Computed values

Task: estimate the DFT-PBEsol result for the (110) facet of CoFe4Zr5 (P4/mmm) (4.4 Å thick).
Answer: net moment 0.36 μB per atom

Q: What does SCAN give for MgSiPAs (Cc)?
A: The hole mass (harmonic mean over directions) is 0.319 m_e.

Q: What does HISS give for the (11-20) facet of ordered PbS0.5Te0.5 (R3m) (12.8 Å thick) (remark: doubtful: it includes the strain energy of another functional's geometry)?
A: The surface energy is 0.24 J/m².

Task: estimate the B3LYP result for a neutral He interstitial in LiTl2FeF6 (Fm-3m) (30-atom cell).
Answer: calculated widest gap near the Fermi level 3.730 eV, calculated gap between filled and empty levels 3.730 eV, net spin moment of the cell 15 μB and largest spin moment on one atom 4.208 μB

Q: What does DFT-PBEsol give for sulfur-site iodine (3-fold site) in Cr2Ag2SiS6 (C2/m) (1 out of 18) (remark: not the ground state)?
A: The calculated gap between filled and empty levels is 0.000 eV.

Q: What does r2SCAN+D3(BJ) give for the (111) facet of Cs2PoAt6 (Fm-3m) (20.7 Å thick) (remark: doubtful: it includes the strain energy of another functional's geometry)?
A: The surface energy is 0.12 J/m².

Q: What does HSEsol give for lanthanum-site strontium in Al9LaCa2 (R-3m) (1 out of 4)?
A: The density of states within about 0.4 eV of the Fermi level is 0.364 states/eV per atom.

Q: What does rev-vdW-DF2 give for germanium-site tin in Ag2BaGeSe4 (I222) (1 out of 4) (remark: doubtful: it includes the strain energy of another functional's geometry)?
A: The substitution energy is -0.07 eV.

Task: estimate the HSE03 result for Ga substituting for Al (site 3 of 4) in NbMoCoAl9 (P312) (1 in 27).
Answer: density of states within about 0.4 eV of the Fermi level 0.443 states/eV per atom

Task: estimate the DFT-HSE06 result for the (100) surface of Ag2Cu3 (P4/nmm) (11.5 Å film) (remark: doubtful).
Answer: density of states within about 0.2 eV of the Fermi level 0.228 states/eV per atom

Task: estimate the WC result for Hg3BeTe4 (P-43m) (remark: doubtful: it includes the strain energy of another functional's geometry).
Answer: energy of formation -0.18 eV per atom

Q: What does DFT-HSE06 give for the (11-20) facet of AlB3P2As2 (P3m1) (8.4 Å thick)?
A: The electron affinity is 4.26 eV.

Q: What does DFT-HSE06 give for a neutral yttrium-on-copper antisite defect in CuYF6 (R-3) (32-atom host supercell, chemical potentials taken from the elemental phases) (remark: doubtful: it includes the strain energy of another functional's geometry)?
A: The defect formation energy is -10.15 eV.

Q: What does r2SCAN+SOC give for MoSi5C6 (P3m1)?
A: The density of states within about 0.4 eV of the Fermi level is 0.170 states/eV per atom.

Q: What does r2SCAN+SOC give for Nb2VW (Fm-3m)?
A: The density of states within about 0.2 eV of the Fermi level is 1.250 states/eV per atom and the mean Fermi velocity is 5.031 10⁵ m/s.

Q: What does AM05 give for Te substituting for In in InNbO4 (P2/c) (1 in 4)?
A: The net spin moment of the cell is 0.969 μB and the largest spin moment on one atom is 0.250 μB.

Q: What does DFT-PBEsol give for the (110) facet of OsSr2H6 (Fm-3m) (8.0 Å thick)?
A: The surface energy is 0.78 J/m².

Q: What does DFT-r2SCAN give for ordered MgGeSb0.5AsP0.5 (C2)?
A: The transverse speed of sound in a polycrystal is 2.625 km/s and the elastic Debye temperature is 296.5 K.

Task: estimate the DFT-r2SCAN result for selenium-site bromine in Y6P3TeSe2 (P-1) (1 out of 6).
Answer: substitution energy 1.20 eV

Task: estimate the DFT-r2SCAN result for a neutral vacant oxygen site (site 2 of 2) in BiAlMg2O6 (R3) (40-atom host supercell, chemical potentials taken from the elemental phases).
Answer: defect formation energy 1.96 eV

Q: What does DFT-HSE06 give for sulfur-site selenium (site 1 of 2) in IrKS2 (R3m) (1 out of 14)?
A: The calculated widest gap near the Fermi level is 2.286 eV and the calculated gap between filled and empty levels is 2.286 eV.

Q: What does DFT (LDA) give for a neutral vacant selenium site (site 2 of 2) in Pd3Se4 (R-3m) (supercell of 28 atoms)?
A: The density of states within about 0.4 eV of the Fermi level is 0.399 states/eV per atom.

Task: estimate the DFT-HSE06 result for Ga6PAs3Sb2 (C2).
Answer: calculated widest gap near the Fermi level 0.916 eV and calculated gap between filled and empty levels 0.916 eV

Task: estimate the PET-MAD-S 1.6 (machine-learned potential) result for cesium-site rubidium in ThCs2BrI5 (I4mm) (1 out of 8).
Answer: substitution energy 0.32 eV